compound	space group	functional	result
CoPd3Pt3	R3m	EAM (force field)	softest optical mode frequency at q = 0 (negative if unstable) 35.38 cm⁻¹
Hg$_2$Pb$_2$S$_5$Sn	R3m	SevenNet-l3i5 (machine-learned potential)	softest optical mode frequency at q = 0 (negative if unstable) -81.87 cm⁻¹
CdMgSe$_5$Zn$_3$	Imm2	PET-MAD-S 1.6 (machine-learned potential)	softest optical mode frequency at q = 0 (negative if unstable) 40.52 cm⁻¹
CoCu$_2$Ta	Pmmn	SevenNet-l3i5 (machine-learned potential)	softest optical mode frequency at q = 0 (negative if unstable) 67.07 cm⁻¹
Cl$_6$KMnNa	P312	MACE-MPA-0 (machine-learned potential)	softest optical mode frequency at q = 0 (negative if unstable) 27.91 cm⁻¹
AlAs$_2$In$_3$Sb$_2$	Amm2	PET-OMat-S (machine-learned potential)	softest optical mode frequency at q = 0 (negative if unstable) 35.23 cm⁻¹
BiIn$_2$Se	P4/mmm	DFT (PBEsol)	softest optical mode frequency at q = 0 (negative if unstable) -28.91 cm⁻¹
AlLu$_2$O$_6$Sc	C2/m	MACE-MPA-0 (machine-learned potential)	softest optical mode frequency at q = 0 (negative if unstable) -78.20 cm⁻¹
MoNbTi$_6$	P4/mmm	MACE-MPA-0 (machine-learned potential)	softest optical mode frequency at q = 0 (negative if unstable) 66.70 cm⁻¹
Ti2TaAl	P4/mmm	MACE-MPA-0 (machine-learned potential)	softest optical mode frequency at q = 0 (negative if unstable) 162.1 cm⁻¹
Sr3Lu2O5Te	P4/mmm	SevenNet-l3i5 (machine-learned potential)	softest optical mode frequency at q = 0 (negative if unstable) -82.07 cm⁻¹
CoHf$_2$	I4/mcm	SevenNet-0 (machine-learned potential)	softest optical mode frequency at q = 0 (negative if unstable) 51.27 cm⁻¹
Bi$_4$O$_{12}$ScY$_3$	Pm	MACE-MPA-0 (machine-learned potential)	softest optical mode frequency at q = 0 (negative if unstable) -70.80 cm⁻¹
Pd5Au	C2/m	PET-OMat-S (machine-learned potential)	softest optical mode frequency at q = 0 (negative if unstable) 85.54 cm⁻¹
AsBaRu	P4/nmm	r2SCAN+D3(BJ)	softest optical mode frequency at q = 0 (negative if unstable) 63.65 cm⁻¹
ClH$_4$Na$_2$O$_4$Sc	P4/nmm	DFT (PBEsol)	softest optical mode frequency at q = 0 (negative if unstable) 66.66 cm⁻¹; average ε$_∞$ 2.575; polarization-averaged long-wavelength refractive index 1.605; n$_e$ − n$_o$ -0.038